First-principles data

When BiInTa$_{2}$O$_{8}$ (P-1, No. 2) is calculated with r²SCAN, the B/G is 2.12, the compressional wave velocity is 5.21 km s⁻¹, the sound velocity v$_{T}$ (shear mode) is 2.80 km s⁻¹, the mean sound speed is 3.13 km s⁻¹, the Debye temperature is 399 K and the minimum lattice thermal conductivity κ$_{min}$ is 1.1 W/(m·K).
When SrMgGe2O6 (C2/c) is calculated with r²SCAN, the B/G is 1.82, the compressional wave velocity is 6.27 km s⁻¹, the sound velocity v$_{T}$ (shear mode) is 3.53 km s⁻¹, the mean sound speed is 3.93 km s⁻¹, the Debye temperature is 504 K and the minimum lattice thermal conductivity κ$_{min}$ is 1.4 W/(m·K).
We ran r2SCAN+U on NaCrP$_{2}$O$_{7}$ (P2$_{1}$/c, No. 14) and found that its B/G is 1.56, its compressional wave velocity is 7.05 km s⁻¹, its sound velocity v$_{T}$ (shear mode) is 4.15 km s⁻¹, its mean sound speed is 4.60 km s⁻¹, its Debye temperature is 608 K and its minimum lattice thermal conductivity κ$_{min}$ is 1.7 W/(m·K).
When MgTiTeO$_{6}$ (P-31c, No. 163) is calculated with r²SCAN, the B/G is 1.92, the compressional wave velocity is 6.72 km s⁻¹, the sound velocity v$_{T}$ (shear mode) is 3.73 km s⁻¹, the mean sound speed is 4.15 km s⁻¹, the Debye temperature is 553 K and the minimum lattice thermal conductivity κ$_{min}$ is 1.6 W/(m·K).
When ZrFe$_{6}$P$_{4}$ (P-6m2, No. 187) is calculated with r²SCAN (remark: metallic, and in good metals electrons carry most of the heat), the B/G is 1.34, the compressional wave velocity is 6.60 km s⁻¹, the sound velocity v$_{T}$ (shear mode) is 4.04 km s⁻¹, the mean sound speed is 4.46 km s⁻¹, the Debye temperature is 581 K and the minimum lattice thermal conductivity κ$_{min}$ is 1.6 W/(m·K).
We ran r²SCAN on MgFeRh (P4/nmm, No. 129) (remark: metallic, and in good metals electrons carry most of the heat) and found that its B/G is 1.45, its compressional wave velocity is 5.19 km s⁻¹, its sound velocity v$_{T}$ (shear mode) is 3.11 km s⁻¹, its mean sound speed is 3.44 km s⁻¹, its Debye temperature is 416 K and its minimum lattice thermal conductivity κ$_{min}$ is 1.0 W/(m·K).
We ran r²SCAN on Zn$_{3}$Al$_{2}$SeS$_{5}$ (R3, No. 146) and found that its B/G is 1.84, its compressional wave velocity is 5.16 km s⁻¹, its sound velocity v$_{T}$ (shear mode) is 2.90 km s⁻¹, its mean sound speed is 3.22 km s⁻¹, its Debye temperature is 347 K and its minimum lattice thermal conductivity κ$_{min}$ is 0.79 W/(m·K).
We ran r²SCAN on La$_{2}$PtAl$_{3}$ (P6$_{3}$/mmc, No. 194) (remark: metallic, and in good metals electrons carry most of the heat) and found that its B/G is 1.94, its compressional wave velocity is 4.44 km s⁻¹, its sound velocity v$_{T}$ (shear mode) is 2.46 km s⁻¹, its mean sound speed is 2.74 km s⁻¹, its Debye temperature is 294 K and its minimum lattice thermal conductivity κ$_{min}$ is 0.68 W/(m·K).
We ran r2SCAN+rVV10 on Ag$_{3}$Cr(NH$_{3}$)$_{6}$(CN)$_{6}$·2H$_{2}$O (P-1, No. 2) and found that its B/G is 3.22, its compressional wave velocity is 3.46 km s⁻¹, its sound velocity v$_{T}$ (shear mode) is 1.62 km s⁻¹, its mean sound speed is 1.83 km s⁻¹, its Debye temperature is 252 K and its minimum lattice thermal conductivity κ$_{min}$ is 0.80 W/(m·K).
We ran r²SCAN on CsRb$_{3}$Cd$_{2}$Pb$_{2}$ (Pm, No. 6) and found that its B/G is 2.11, its compressional wave velocity is 2.02 km s⁻¹, its sound velocity v$_{T}$ (shear mode) is 1.09 km s⁻¹, its mean sound speed is 1.21 km s⁻¹, its Debye temperature is 102 K and its minimum lattice thermal conductivity κ$_{min}$ is 0.19 W/(m·K).
When Ca4MgAu (F-43m) is calculated with r²SCAN (remark: metallic, and in good metals electrons carry most of the heat), the B/G is 2.62, the compressional wave velocity is 3.70 km s⁻¹, the sound velocity v$_{T}$ (shear mode) is 1.86 km s⁻¹, the mean sound speed is 2.08 km s⁻¹, the Debye temperature is 194 K and the minimum lattice thermal conductivity κ$_{min}$ is 0.40 W/(m·K).
We ran r²SCAN on CaYPt$_{4}$Sn$_{2}$ (P-6m2, No. 187) (remark: metallic, and in good metals electrons carry most of the heat) and found that its B/G is 2.45, its compressional wave velocity is 3.88 km s⁻¹, its sound velocity v$_{T}$ (shear mode) is 1.99 km s⁻¹, its mean sound speed is 2.23 km s⁻¹, its Debye temperature is 244 K and its minimum lattice thermal conductivity κ$_{min}$ is 0.59 W/(m·K).
When Ag$_{2}$MnGeS$_{4}$ (I-4, No. 82) is calculated with r²SCAN, the B/G is 3.92, the compressional wave velocity is 4.31 km s⁻¹, the sound velocity v$_{T}$ (shear mode) is 1.88 km s⁻¹, the mean sound speed is 2.12 km s⁻¹, the Debye temperature is 225 K and the minimum lattice thermal conductivity κ$_{min}$ is 0.57 W/(m·K).
We ran r²SCAN on AgTi$_{3}$Se$_{6}$ (R-3, No. 148) (remark: metallic, and in good metals electrons carry most of the heat) and found that its B/G is 1.86, its compressional wave velocity is 3.79 km s⁻¹, its sound velocity v$_{T}$ (shear mode) is 2.12 km s⁻¹, its mean sound speed is 2.36 km s⁻¹, its Debye temperature is 249 K and its minimum lattice thermal conductivity κ$_{min}$ is 0.56 W/(m·K).
We ran r2SCAN+rVV10 on Ba2CaSb2 (Ibam) and found that its B/G is 2.36, its compressional wave velocity is 3.24 km s⁻¹, its sound velocity v$_{T}$ (shear mode) is 1.69 km s⁻¹, its mean sound speed is 1.89 km s⁻¹, its Debye temperature is 162 K and its minimum lattice thermal conductivity κ$_{min}$ is 0.31 W/(m·K).
We ran r2SCAN+rVV10 on Hg$_{2}$O(NO$_{3}$) (P2$_{1}$/c, No. 14) and found that its B/G is 3.87, its compressional wave velocity is 2.79 km s⁻¹, its sound velocity v$_{T}$ (shear mode) is 1.22 km s⁻¹, its mean sound speed is 1.38 km s⁻¹, its Debye temperature is 168 K and its minimum lattice thermal conductivity κ$_{min}$ is 0.49 W/(m·K).
When BaGa(BO$_{3}$)F$_{2}$ (P6$_{3}$/m, No. 176) is calculated with r²SCAN, the B/G is 1.81, the compressional wave velocity is 5.16 km s⁻¹, the sound velocity v$_{T}$ (shear mode) is 2.91 km s⁻¹, the mean sound speed is 3.24 km s⁻¹, the Debye temperature is 416 K and the minimum lattice thermal conductivity κ$_{min}$ is 1.1 W/(m·K).
When Ba2CaSi4B2O14 (I-42m) is calculated with r²SCAN, the B/G is 1.98, the compressional wave velocity is 6.60 km s⁻¹, the sound velocity v$_{T}$ (shear mode) is 3.62 km s⁻¹, the mean sound speed is 4.04 km s⁻¹, the Debye temperature is 506 K and the minimum lattice thermal conductivity κ$_{min}$ is 1.4 W/(m·K).
We ran r²SCAN on La$_{2}$PtSn$_{2}$ (C2/m, No. 12) (remark: metallic, and in good metals electrons carry most of the heat) and found that its B/G is 2.16, its compressional wave velocity is 3.74 km s⁻¹, its sound velocity v$_{T}$ (shear mode) is 2.00 km s⁻¹, its mean sound speed is 2.23 km s⁻¹, its Debye temperature is 220 K and its minimum lattice thermal conductivity κ$_{min}$ is 0.47 W/(m·K).
We ran r²SCAN on Ti4Pt5Zn (P4/mmm) (remark: metallic, and in good metals electrons carry most of the heat) and found that its B/G is 2.16, its compressional wave velocity is 4.98 km s⁻¹, its sound velocity v$_{T}$ (shear mode) is 2.67 km s⁻¹, its mean sound speed is 2.98 km s⁻¹, its Debye temperature is 358 K and its minimum lattice thermal conductivity κ$_{min}$ is 0.94 W/(m·K).
We ran r2SCAN+rVV10 on RbHgSbSe$_{3}$ (P2$_{1}$/c, No. 14) and found that its B/G is 1.65, its compressional wave velocity is 2.44 km s⁻¹, its sound velocity v$_{T}$ (shear mode) is 1.41 km s⁻¹, its mean sound speed is 1.57 km s⁻¹, its Debye temperature is 149 K and its minimum lattice thermal conductivity κ$_{min}$ is 0.30 W/(m·K).
When CdSb$_{6}$S$_{8}$I$_{4}$ (P-1, No. 2) is calculated with r2SCAN+rVV10, the B/G is 2.01, the compressional wave velocity is 2.68 km s⁻¹, the sound velocity v$_{T}$ (shear mode) is 1.47 km s⁻¹, the mean sound speed is 1.64 km s⁻¹, the Debye temperature is 159 K and the minimum lattice thermal conductivity κ$_{min}$ is 0.33 W/(m·K).
We ran r²SCAN on CrN (P-6m2, No. 187) (remark: metallic, and in good metals electrons carry most of the heat) and found that its B/G is 1.19, its compressional wave velocity is 8.67 km s⁻¹, its sound velocity v$_{T}$ (shear mode) is 5.46 km s⁻¹, its mean sound speed is 6.01 km s⁻¹, its Debye temperature is 877 K and its minimum lattice thermal conductivity κ$_{min}$ is 2.6 W/(m·K).
When Zr$_{2}$RhGe$_{2}$ (P4/mbm, No. 127) is calculated with r²SCAN (remark: metallic, and in good metals electrons carry most of the heat), the B/G is 1.78, the compressional wave velocity is 5.87 km s⁻¹, the sound velocity v$_{T}$ (shear mode) is 3.33 km s⁻¹, the mean sound speed is 3.70 km s⁻¹, the Debye temperature is 424 K and the minimum lattice thermal conductivity κ$_{min}$ is 1.0 W/(m·K).
We ran r²SCAN on Pd$_{2}$Au$_{3}$Sn$_{8}$ (P2/m, No. 10) (remark: metallic, and in good metals electrons carry most of the heat) and found that its B/G is 3.64, its compressional wave velocity is 3.34 km s⁻¹, its sound velocity v$_{T}$ (shear mode) is 1.50 km s⁻¹, its mean sound speed is 1.69 km s⁻¹, its Debye temperature is 175 K and its minimum lattice thermal conductivity κ$_{min}$ is 0.43 W/(m·K).
When V$_{2}$MoF$_{8}$ (C2/m, No. 12) is calculated with r2SCAN+U, the B/G is 2.55, the compressional wave velocity is 5.46 km s⁻¹, the sound velocity v$_{T}$ (shear mode) is 2.77 km s⁻¹, the mean sound speed is 3.10 km s⁻¹, the Debye temperature is 395 K and the minimum lattice thermal conductivity κ$_{min}$ is 1.1 W/(m·K).
When Ba5LaIn6 (Immm) is calculated with r²SCAN (remark: metallic, and in good metals electrons carry most of the heat), the B/G is 1.94, the compressional wave velocity is 2.93 km s⁻¹, the sound velocity v$_{T}$ (shear mode) is 1.62 km s⁻¹, the mean sound speed is 1.80 km s⁻¹, the Debye temperature is 161 K and the minimum lattice thermal conductivity κ$_{min}$ is 0.31 W/(m·K).
When Nb$_{4}$Co$_{5}$Bi$_{5}$ (I-4, No. 82) is calculated with r²SCAN, the B/G is 2.01, the compressional wave velocity is 4.63 km s⁻¹, the sound velocity v$_{T}$ (shear mode) is 2.53 km s⁻¹, the mean sound speed is 2.82 km s⁻¹, the Debye temperature is 313 K and the minimum lattice thermal conductivity κ$_{min}$ is 0.75 W/(m·K).
We ran r²SCAN on Ba2Au3Zn4Ge (P-4m2) (remark: metallic, and in good metals electrons carry most of the heat) and found that its B/G is 4.06, its compressional wave velocity is 3.10 km s⁻¹, its sound velocity v$_{T}$ (shear mode) is 1.34 km s⁻¹, its mean sound speed is 1.51 km s⁻¹, its Debye temperature is 159 K and its minimum lattice thermal conductivity κ$_{min}$ is 0.40 W/(m·K).
When RbCO$_{2}$N$_{5}$ (Cc, No. 9) is calculated with r²SCAN, the B/G is 2.00, the compressional wave velocity is 3.23 km s⁻¹, the sound velocity v$_{T}$ (shear mode) is 1.77 km s⁻¹, the mean sound speed is 1.97 km s⁻¹, the Debye temperature is 237 K and the minimum lattice thermal conductivity κ$_{min}$ is 0.62 W/(m·K).
When MnAlW2O8 (Pc) is calculated with r2SCAN+U, the B/G is 2.21, the compressional wave velocity is 6.32 km s⁻¹, the sound velocity v$_{T}$ (shear mode) is 3.36 km s⁻¹, the mean sound speed is 3.75 km s⁻¹, the Debye temperature is 507 K and the minimum lattice thermal conductivity κ$_{min}$ is 1.5 W/(m·K).
We ran r²SCAN on Y$_{4}$MgRh (F-43m, No. 216) (remark: metallic, and in good metals electrons carry most of the heat) and found that its B/G is 2.34, its compressional wave velocity is 4.18 km s⁻¹, its sound velocity v$_{T}$ (shear mode) is 2.18 km s⁻¹, its mean sound speed is 2.44 km s⁻¹, its Debye temperature is 241 K and its minimum lattice thermal conductivity κ$_{min}$ is 0.52 W/(m·K).